compound	space group	experimental value	theory	remark	magnetic moment [Bohr magnetons per atom]
MgFe2O4 (magnesium ferrite)	R3m, #160	MgFe2O4 (spinel, Fd-3m): saturation moment per atom 0.157 μB	r2SCAN+U	-	0.7
delafossite PrCuO2	-	-	r2SCAN meta-GGA	4f moments left out	0.0
SrRhIrSi2	I-4m2, #119	-	r2SCAN meta-GGA	-	0.0
NHCl4	P-1, #2	-	HSE06+D3	-	0.0
IrSeI	P3m1	-	r2SCAN+rVV10	-	0.0
VCl2 (vanadium dichloride)	Pnnm, #58	-	r2SCAN+rVV10	-	0.0
SrZrN2	R-3m, #166	-	r2SCAN meta-GGA	-	0.0
Sr2LaTaO6	I4/m, #87	-	r2SCAN meta-GGA	-	0.0
HAsO3	P-1	-	r2SCAN+rVV10	-	0.0
Ca2SbAs	P212121, #19	-	r2SCAN meta-GGA	-	0.0
YInN2	Pna21, #33	-	r2SCAN meta-GGA	-	0.0
BaCuBS3	C2/m, #12	-	r2SCAN meta-GGA	-	0.0
BaMg2P2	I4/mmm, #139	-	r2SCAN meta-GGA	-	0.0
Ag3Cu3Mn2O10	C2/m, #12	-	r2SCAN+U	-	0.0
BaLa2O4	P63/mmc	-	r2SCAN meta-GGA	-	0.0
MgAgSn	F-43m, #216	-	GGA-PBE	-	0.0